crystal	space group	functional	remark	result
K4NaLi3S2Se2	Fmm2	vdW-DF-cx	-	orientationally averaged effective hole mass (harmonic average) 1.216 mₑ; formation energy referenced to the P4mm phases of K2Li2SSe and K2Na2SSe 12.97 meV atom⁻¹
In2GeS	I-42d	HISS+SOC	-	orientationally averaged effective hole mass (harmonic average) 0.225 mₑ
LaHfSbO6	P312	mTASK	doubtful	orientationally averaged effective hole mass (harmonic average) 2.480 mₑ
RbO	Immm	DFT-PBEsol	-	orientationally averaged effective hole mass (harmonic average) 2.466 mₑ; shear modulus (VRH average) 11.07 GPa; polycrystalline Young's modulus (Hill) 29.48 GPa; Voigt-Reuss-Hill Poisson ratio ν_VRH 0.332; v_L (polycrystal) 3.364 km s⁻¹
Sc2InAlN4	P3m1	TASK	-	orientationally averaged effective hole mass (harmonic average) 0.675 mₑ
BiInSb2S6	Cm	rVV10	doubtful	orientationally averaged effective hole mass (harmonic average) 0.638 mₑ
Be3ZnS3Se	R3m	DFT (r2SCAN)	-	orientationally averaged effective hole mass (harmonic average) 0.456 mₑ
AuCuAl2O4	P-6m2	LDA+U	-	orientationally averaged effective hole mass (harmonic average) 0.405 mₑ
Cd2AsCl	I-42d	r2SCAN+D3(BJ)	doubtful	orientationally averaged effective hole mass (harmonic average) 2.333 mₑ
Cd5OS4	I-4m2	r2SCAN+D3(BJ)	-	orientationally averaged effective hole mass (harmonic average) 0.362 mₑ
BeZn4Te5	I-4m2	DFT (r2SCAN)	-	orientationally averaged effective hole mass (harmonic average) 0.268 mₑ
Pt2Si2SO5	Cm	rVV10	doubtful	orientationally averaged effective hole mass (harmonic average) 0.769 mₑ